Simulation summary

Calculations on Rh2SrH7 [Fd-3m] with r²SCAN yield a QTAIM atomic charge q(H) of -0.25 e.
With r²SCAN, we obtain for RuCs2H6Te [P-3m1] a QTAIM atomic charge q(H) of -0.16 e.
Calculations on FeLi2H7 [Fmm2] with r²SCAN yield a QTAIM atomic charge q(H) of -0.34 e.
Calculations on Rh2Li3H9 [P-3m1] with r²SCAN yield a QTAIM atomic charge q(H) of -0.31 e.
Calculations on Ba2RuH6 [Fm-3m] with r²SCAN yield a QTAIM atomic charge q(H) of -0.51 e.
Calculations on CoNa3H6 [Fm-3m] with r²SCAN yield a QTAIM atomic charge q(H) of -0.50 e.
With r²SCAN, we obtain for Mg4Pt3H6 [Im-3m] a QTAIM atomic charge q(H) of -0.42 e.
With r²SCAN, we obtain for FeSr2H6 [Fm-3m] a QTAIM atomic charge q(H) of -0.56 e.
Calculations on GaCsH4 [Pnma] with GGA-PBEsol yield a QTAIM atomic charge q(H) of -0.43 e.
With r²SCAN, we obtain for Mg2Rh5H13 [P4/mmm] a QTAIM atomic charge q(H) of -0.21 e.
With r²SCAN, we obtain for Rh2MgH6 [I4/mmm] a QTAIM atomic charge q(H) of -0.08 e.
Calculations on Sr2Rh4H13 [F-43m] with r²SCAN yield a QTAIM atomic charge q(H) of -0.28 e.